{"compound": "β-Ga2O3", "space_group": "No. 12", "system": "complex formed by Sn at the Ga position and Zn at the Ga position, charge +1, spin 1/2, on the Ga site with 4 O at a mean 1.84 Å and the Ga site with 6 O at a mean 2.00 Å, about Cs symmetry, nucleus: Sn with 6 O at 2.01 to 2.10 Å, part of the defect, 3.73 Å from the atom with the most spin", "method": "HSE", "remark": "the isotropic part lacks core polarization", "principal ¹¹⁹Sn hyperfine value (smallest in size) [MHz]": 7.37, "principal ¹¹⁹Sn hyperfine value (middle in size) [MHz]": 8.30, "principal ¹¹⁹Sn hyperfine value (largest in size) [MHz]": 8.98}
{"compound": "rutile SnO2", "space_group": "No. 136", "system": "complex formed by In at the Sn position and In at the Sn position, charge +1, spin 3/2, about C1 symmetry, nucleus: Sn with 6 O at 2.01 to 2.16 Å, 5.17 Å from the atom with the most spin", "method": "HSE", "remark": "a lower, rearranged state exists; a state with opposed spins is lower; the ground state is unsure; the isotropic part lacks core polarization", "principal ¹¹⁹Sn hyperfine value (smallest in size) [MHz]": 36.7, "principal ¹¹⁹Sn hyperfine value (middle in size) [MHz]": 39.0, "principal ¹¹⁹Sn hyperfine value (largest in size) [MHz]": 43.7}